Simulation summary

compound, symmetry, case, method, remark, result
Li5Cu(PO4)2, Pm, temperature: 300, Boltzmann equation in the hybrid HSE06, -, "orientationally averaged κ_ph at T = 300 K from the BTE with HSE06 force constants 3.49 W/(m K); min. principal κ_L (300 K, BTE, HSE06) 3.24 W/(m K); lattice thermal conductivity anisotropy ratio κ_max/κ_min at 300 K (BTE, HSE06) 1.19; HSE06 mean relative line width of the phonon modes at 300 K from the Peierls-Boltzmann equation 2.86 %; κ_C/(κ_P + κ_C) at 300 K (phonon BTE, HSE06) 13.61 %"
NbBr2Cl2, "Immm, orthorhombic", -, r²SCAN+rVV10, -, "κ_ph,a (300 K, r2SCAN BTE) 4.69 W/(m K); phonon thermal conductivity along b at 300 K from r²SCAN Boltzmann transport calculations 0.72 W/(m K); κ_L,c(300 K) from DFT (r2SCAN) + phonon BTE 0.53 W/(m K); r2SCAN BTE mean free path Λ_50 at 50% thermal conductivity accumulation at 300 K 12.7 nm; mean κ_lat at 300 K with no phonon–isotope scattering (r2SCAN phonon BTE) 2.01 W/(m K); r2SCAN BTE 4ph share of heat-carrying phonon scattering at T = 300 K 26.1 %"
Mg2Nd5, "C2/c, monoclinic", -, "phonons alone in r²SCAN, at 300 K", -, electron MFP at 300 K from r²SCAN 0.8 nm
MnAl2Si, P21/c, no spin, DFT-r2SCAN, -, volume per atom 14.8 Å³/atom
monazite-type CaSeO4, P21/c, -, DFT-r2SCAN, -, "lattice thermal conductivity along the most conductive direction at 300 K (BTE, r2SCAN) 1.74 W/(m K)"
TmNaRb2Cl6, "Fm-3m, cubic", -, r²SCAN+rVV10, 4f moments left out, total magnetic moment per atom 0.00 μ_B/atom
LaRhGa4, Cmcm, -, "phonons alone in r²SCAN, at 300 K", -, "electronic mean free path ℓ at T = 300 K from r²SCAN, with any spin–orbit coupling correction included 6.6 nm; phonon contribution to the electrical resistivity at 300 K 27.54 micro-ohm cm"
cryolite-type InNa3F6, -, (001) surface plane, DFT-r2SCAN, -, specific surface energy 0.48 J m-2
NbCaN2, "R-3m, rhombohedral", -, DFT-r2SCAN, -, volume per atom 12.1 Å³/atom
Ti4MoTe4, I4/m, (110) surface, DFT-PBEsol, -, E_vac − E_F 3.56 eV
In3Te2Se2, "R-3m, rhombohedral", -, "r²SCAN+rVV10, for the best-conducting or the mean polarisation", -, photon energy at which the interband ε_2 reaches 1 for the best-conducting or the mean polarization 0.81 eV
Ga4GeSb2Te, "I-4, tetragonal", carriers: electrons, "HSE06 with spin-orbit coupling where it matters, at 300 K", -, HSE06 electron DOS mass 0.06 m_e